Calculations on the (001) surface of dihafnium nitride (Pnnm) (d_slab = 4.8 Å) with SevenNet-0 (machine-learned potential) yield a surface formation energy of 1.8 J/m².
With SG4, we obtain for the (001) surface of CdGe2O6Sn (C2/c) (d_slab = 10.5 Å) (remark: doubtful: it includes the strain energy of another functional's geometry) a surface formation energy of 0.4 J/m².
Calculations on the (010) surface of Au9Ti (C2/m) (d_slab = 4.0 Å) with r2SCAN yield a surface formation energy of 1.1 J/m².
With SevenNet-0 (machine-learned potential), we obtain for the (110) surface of Cs2RbScF6 (Fm-3m) (6.6 Å film) a surface formation energy of 0.3 J/m².
With PBEsol, we obtain for the (001) surface of Ir4Mn (I4/m) (d_slab = 7.6 Å) (remark: not the ground state) a surface formation energy of 3.2 J/m².
With LDA, we obtain for the (001) surface of AlGaP2 (P2_1/m) (d_slab = 12.9 Å) (remark: doubtful: it includes the strain energy of another functional's geometry) a surface formation energy of 0.5 J/m².
With PET-OMat-S (machine-learned potential), we obtain for the (10-11) surface of F6Mn2Sr (P-31m) (d_slab = 14.0 Å) a surface formation energy of 0.4 J/m².
Calculations on the (100) surface of FeLaP2Ru (I-4m2) (d_slab = 7.8 Å) with MACE-MPA-0 (machine-learned potential) yield a surface formation energy of 1.4 J/m².
With HSE06, we obtain for the (110) surface of Zr4AuIn3 (P4/mmm) (8.8 Å film) (remark: doubtful: it includes the strain energy of another functional's geometry) a surface formation energy of 1.5 J/m².
With HSE06, we obtain for the (001) surface of V3B3C (Cmcm) (7.4 Å film) (remark: doubtful: it includes the strain energy of another functional's geometry) a surface formation energy of 3.7 J/m².
Calculations on the (100) surface of BaCuSi (P4/nmm) (d_slab = 8.3 Å) with r2SCAN yield a surface formation energy of 0.7 J/m².
With EAM (force field), we obtain for the (10-10) surface of Al3Cu2NiZr3 (P-62m) (d_slab = 22.5 Å) a surface formation energy of 1.8 J/m².
With r2SCAN+SOC, we obtain for the (10-10) surface of CuYZn (P-62m) (d_slab = 6.1 Å) (remark: doubtful: it includes the strain energy of another functional's geometry) a surface formation energy of 1.5 J/m².
With r2SCAN, we obtain for the (100) surface of AuCuSn (I4/mmm) (d_slab = 4.1 Å) a surface formation energy of 0.9 J/m².
With HISS, we obtain for the (11-20) surface of ScSe2Y (P-3m1) (d_slab = 9.5 Å) (remark: doubtful: it includes the strain energy of another functional's geometry) a surface formation energy of 1.0 J/m².
With SOGGA, we obtain for the (101) surface of Ba4Sr4Ca5 (I4/m) (5.5 Å film) (remark: doubtful: it includes the strain energy of another functional's geometry) a surface formation energy of 0.5 J/m².